Calculated properties

compound	symmetry	theory	remark	result
CdV2S6	C2/m	DFT (LDA)	doubtful: it includes the strain energy of another functional's geometry	ΔEf -0.67 eV atom⁻¹
monoclinic C4H7BrINS2	No. 9	HSE06+D3	-	calculated band-gap energy 3.67 eV